DFT results

(110) MoRu2Al surface [P4/mmm], 8.4 Å film / r²SCAN+SOC / workfunction: 4.80 eV
Ru6CuRhAl16 [C2/m] / MACE-MPA-0 (machine-learned potential) / isotropic aggregate V_S: 3.542 km/s / Debye temperature Θ_D from the average sound velocity: 490.1 K